Task: estimate the DFT-r2SCAN result for the O interstitial near the SiO2/Si(001) interface (model 2) (5.7 Å deep in a-SiO2 from interface 2, 1 O + 1 Si bonded in charge state 0, 2 Si bonded in charge state -2) (remark: one site in one model; shallow levels aren't counted).
Answer: stable charge state q for E_F = E_V (Si) 0.00 e and thermodynamically stable charge state for E_F at the Si CBM -2 e

Task: estimate the r²SCAN+rVV10 result for Cd on Ge's site in Ge4Se3S (space group P-1) (an ordered alloy, on the 2i site with 1 S + 2 Se neighbours at a mean 2.53 Å).
Answer: shortest Cd–S bond length, q = 0 2.56 Å and distance of the Cd atom from the lattice site, charge 0 0.06 Å

Q: What does transition-state theory on HSE06-D3(BJ)//r²SCAN+rVV10 give for the reaction Ga(C2H5)3(g) + H* → Ga(C2H5)2* + C2H6(g) (exchange with a surface group; the molecule's C atom bonds to the surface group's H atom, and the rest of the molecule stays on the surface) at a surface Al atom on H-covered (0001) surface of AlN (three out of four top-layer atoms carry H, 1.00 nm² simulation cell) (remark: not checked against measurements; a higher saddle may lie on the way; a lower path may exist; the saddle covers only a later part of the step)?
A: The log10 of the rate coefficient in s⁻¹ for the barrier crossing out of an intermediate at 1100 °C is 6.0, the log10 of the rate coefficient in s⁻¹ for the barrier crossing out of an intermediate at 1350 °C is 7.2 and the log10 of the rate coefficient in s⁻¹ for the barrier crossing out of an intermediate at 1600 °C is 8.1.

Task: estimate the r²SCAN+rVV10 result for the band of the antisymmetric Si-N stretch of NH bonded to two Si (one mode per cell) at the reacting site before the step N-H* + Si(nPr)Cl3 → N-Si(nPr)Cl2* + HCl on β-Si3N4(0001) with 6.0 NH2 and 6.0 NH per nm² (1.5 nm² cell) (remark: such values missed their lab check in r2SCAN+rVV10; less sure, as it couples to atoms that were held).
Answer: ν̃_harm 948 cm^-1

Q: What does r²SCAN on HSE06 geometries give for a tungsten–vacancy defect pair (W_Hf–V_O) in m-hafnium oxide (charge -1, spin 3/2, on the O site with 3 Hf at a mean 2.08 Å, about C1 symmetry, nucleus: Hf with 7 O at 2.07 to 2.27 Å, 3.51 Å from the atom with the most spin) (remark: hardly checked against measurements for such a metal; the isotropic part lacks core polarization)?
A: The Hf-177 isotropic HFCC is 3.98 MHz and the ¹⁷⁷Hf anisotropic hyperfine parameter b (A∥ = a + 2b) is 0.31 MHz.

Q: What does LAK on r²SCAN geometries give for an O atom (bonded to 1 In, 1 Ga and 1 Zn; to 2 In and 1 Ga without the defect; 2.08 Å from the defect) at an O vacancy (charge +2; the missing O was bonded to 2 In, 1 Ga and 1 Zn; nearest metals Zn at 2.2 Å, In at 2.3 Å, In at 2.3 Å, Ga at 2.9 Å and Ga at 3.2 Å) in amorphous oxide with a metal composition of In:Ga:Zn = 1:3:2 (remark: such values missed their lab check; a learned potential made the glass)?
A: The C_Q(¹⁷O) is 4.40 MHz.

Q: What does G0W0@ωB97X-D3(BJ)//ωB97X-D3(BJ) give for gaseous Ni(allyl) (name: (allyl)nickel) (remark: not checked against measurements)?
A: The binding energy of the occupied level numbered 1 from the HOMO, degenerate sets counted once is 6.7 eV, the binding energy of the occupied level numbered 2 from the HOMO, degenerate sets counted once is 7.5 eV, the binding energy of the occupied level numbered 3 from the HOMO, degenerate sets counted once is 7.9 eV, the binding energy of the occupied level numbered 4 from the HOMO, degenerate sets counted once is 7.9 eV, the binding energy of the occupied level numbered 5 from the HOMO, degenerate sets counted once is 8.3 eV and the binding energy of the occupied level numbered 6 from the HOMO, degenerate sets counted once is 8.5 eV.

Q: What does HSE06 on r²SCAN+rVV10 geometries give for NaCl-type AlN with silicon substituting for 8.33% of the cations and carbon for 8.33% of the anions (σ = 0, single SQS configuration, Al44Si4C4N44) (remark: not checked against measurements)?
A: The valence band offset relative to the wurtzite phase (anion-aligned) is 0.53 eV and the CBM relative to wurtzite CBM (aligned at the anions) is 0.06 eV.

Q: What does rev-vdW-DF2 give for an ordered monolayer of the sulfonic acid C6H6O3S (R-SO3H → RSO3* + H*, R = phenyl, H* on a surface anion) on bare monoclinic ZrO2(-111) substrate (2-molecule cell, 4.51 molecules/nm²) (remark: this kind of calculation missed its lab check)?
A: The height of the monolayer's topmost atom above that of the uncoated surface, excluding hydrogen atoms is 6.1 Å.

Task: estimate the DLPNO-CCSD(T)/CBS//B3LYP-D4 plus ωB97M-V/SMD solvation result for the aqueous oxidation of the Si-Si bond of SiH2F-SiH3 (a cluster model of silicon) by H2O2 with HCl (3 further explicit waters, etchant at 1 mol/L, its parts already together, one-step oxidation) (remark: this method missed its lab check).
Answer: ΔG(separated reactants → reactant complex) at 25 °C 23.6 kJ/mol, Gibbs energy barrier ΔG‡ from separated reactants, Si-Si and O-O rupture with 3 Si-O bonds formed and 2 H transfers, 25 °C 94.8 kJ/mol and ΔG of the product complex vs. separated reactants (25 °C) -529.3 kJ/mol

Q: What does DFT-HSE06 give for C_Hf near the a-HfO2/a-SiO2 interface (interface 2, depth 0.1 Å into a-SiO2, 7 oxygen neighbors) (remark: one site in one model; includes a wider rearrangement of the stack; not converged with the cell's size; this method missed its lab check)?
A: The -2/-4 trap level above the valence band edge of amorphous SiO2 is 5.22 eV and the thermodynamic transition level (-2/-4), energy below the conduction band minimum of amorphous SiO2 is 2.26 eV.

Task: estimate the LAK on r²SCAN geometries result for Cu-doped ZnTe (F-43m, 6.25% of Zn sites substituted, 1.1×10²¹ cm⁻³) (neutral dopants in a periodic supercell, lattice constants fixed at the undoped r2SCAN+rVV10 values, without SOC) (remark: the same calculation in HSE06 missed its lab check).
Answer: computed energy gap change due to doping, between the band edges of host character -0.153 eV

Q: What does ωB97M-V without VV10//ωB97X-D3(BJ) give for gaseous Cr(CO)4(NCMe) (name: (acetonitrile)tetracarbonylchromium) (remark: not checked against measurements)?
A: The average static electronic dipole polarizability is 20.1 Å³.

Q: What does HSE06-D3(BJ)//r²SCAN+rVV10 give for the etch step (*Ge)(*GeH)(*Si)Si(OH) + H2O(g) + H2O(g) → (*Ge)(*Si)Si(OH)2 + *GeH2 + H2O(g) (H2O breaking the Si-Ge dimer bond, with a second H2O as the proton's relay) on H-terminated Si0.5Ge0.5(100)-(2×1) with one H per dimer atom (attack on the 2.46 Å bond of Si, initial distances to O, Si, Ge and Ge of 1.66, 2.36, 2.40 and 2.46 Å respectively, 1.22 nm² slab cell) (remark: its k-points omit Γ, so the gap may be too wide; one random arrangement of the alloy; the saddle may be that of another motion)?
A: The computed thin-slab band gap including surface states at the transition state is 2.03 eV.

Task: estimate the r²SCAN-D4//ωB97X-D3(BJ) result for the gas-phase dissociative ionization e⁻ + MnCp(C2H4)(CO)2 → MnCp(C2H4)(CO) + CO⁺ + 2 e⁻ (remark: not checked against measurements; the double hybrid and the other functionals disagree; a ground state's spin is unsure).
Answer: thermodynamic energy threshold E_thr at 0 K 15.72 eV

Task: estimate the PBEsol at r²SCAN's lattice result for an oxygen–hydrogen defect pair (O_N–H_i) in c-boron nitride (defect charge 0, point group C3v).
Answer: H-B bond distance at the defect site 1.139 Å and interatomic distance d_O–B from the defect O, averaged over 3 adjacent B atoms 1.549 Å

Q: What does DFT-PBEsol give for the band of the Si-O stretch of OH bonded to Si (mixed with the symmetric N-C stretch of CH3 bonded to N; the higher in wavenumber of 2 such; one mode per cell) at the reacting site before the step O-Mo(NMe2)3* → O-MoH(NMe2)2* + MeN=CH2 (earlier: Mo(NMe2)4 binds at O-H and loses NMe2 as HNMe2) on Q³ α-cristobalite SiO2(101) surface (4.9 SiOH nm⁻²) (cell covering 1.6 square nanometres) (remark: not checked against measurements; rough, from few k-points)?
A: The integrated IR absorption intensity per cell, summed over both in-plane polarisations is 31 km/mol.

Task: estimate the DFT-r2SCAN result for aluminum in an interstitial position in zinc-blende ZnS (space group F-43m) (remark: the guest may have taken a host atom's site; this charge state isn't settled).
Answer: Bader charge on Al for defect charge state q = +3 2.37 e and Bader charge on Al for defect charge state q = +1 2.28 e

Task: estimate the DFT-PBEsol result for randomly placed Ta atoms on Ti sites in TiSi2 (space group Fddd) (11.9 per 100 lattice sites, or 36% of the Ti sites).
Answer: minimum interatomic distance r_min for Ta-Ta pairs 3.17 Å, minimum Ta–Ti nearest-neighbor distance 3.18 Å, minimum Ta–Si nearest-neighbor distance 2.56 Å, minimum interatomic distance r_min for Ti-Ti pairs 3.18 Å, minimum Ti–Si nearest-neighbor distance 2.52 Å and minimum interatomic distance r_min for Si-Si pairs 2.48 Å

Task: estimate the LAK on r²SCAN geometries result for a Zn atom (bonded to 4 O; 2.85 Å from the defect) at interstitial H (charge -1; as a hydroxyl; nearest metals In at 2.2 Å, Zn at 2.3 Å, Zn at 2.3 Å, Zn at 2.5 Å and Zn at 2.8 Å) in amorphous In-Zn-O with In:Zn = 1:1 (remark: such values missed their lab check; a learned potential made the glass; it may ionize in a larger cell; metals trap two of the electrons, and in HSE06 such forms are almost never as stable as charge +1).
Answer: C_Q (e²qQ/h) of ⁶⁷Zn 21.6 MHz

Q: What does DFT-r2SCAN give for an O atom (bonded to 3 In and 1 Ga at 1.94 to 2.36 Å) in amorphous In-Ga-O with In:Ga = 2:1 (pristine structure from quench run 4) (remark: such values missed their lab check; a learned potential made the glass)?
A: The C_Q(¹⁷O) is 3.45 MHz and the quadrupolar asymmetry is 0.51.

Task: estimate the r²SCAN ΔSCF on HSE06 geometries result for an O atom (bonded to 1 H at 0.99 Å, 1 Al at 1.75 Å and 1 In at 2.17 Å; bonded to the added H; 0.7 Å into the amorphous In3GaZn2O8 from the interface) at an O vacancy with added H (charge +3; 1.2 Å into the amorphous In3GaZn2O8 from the interface) in a stack of bilayer of a-Al2O3 on top of a-In3GaZn2O8 (remark: atoms' shifts narrowly missed their lab check; one small model of the interface; includes a wider rearrangement of the stack; atoms move off their sites; the passivant doesn't stay bonded at the defect).
Answer: O 1s chemical shift from the average binding energy in the bulk-like region of the amorphous In3GaZn2O8 in the absence of the defect 3.45 eV

Q: What does ωB97M-V/SMD//B3LYP-D4 with no outer waters give for the aqueous conversion of [Cd(C2H4NO2)(OH)(H2O)4] (octahedral, singlet, ligand bound by 1 amine N) to [Cd(C2H4NO2)(OH)(H2O)] (tetrahedral, singlet, ligand bound by 1 amine N and 1 carboxyl O) (balanced by liquid water; ligand, in any protonation state: glycinate) (remark: not checked against measurements)?
A: The ΔG⦵ at 25 °C is -27.3 kJ/mol.

Task: estimate the HSE06 ΔSCF on r²SCAN geometries result for an In atom (with a share of the trapped electrons; neighbours O at 2.08, 2.19, 2.25 and 2.64 Å; nearest metal Ga at 2.58 Å; 3.75 Å from the defect) at interstitial H (charge -1; as a hydroxyl; nearest metals Zn at 2.4 Å, Ga at 2.5 Å, Ga at 2.5 Å, Ga at 2.6 Å and Zn at 3.3 Å) in amorphous oxide with a metal composition of In:Ga:Zn = 2:1:3 (remark: not checked against measurements; a learned potential made the glass; metals trap two of the electrons, and in HSE06 such forms are almost never as stable as charge +1; includes a lasting rearrangement of the glass; without the cell's charged background, about 0.2 eV higher per unit of positive charge).
Answer: core-electron binding energy shift ΔCEBE of In 3d from the In mean in the defect-free film -0.36 eV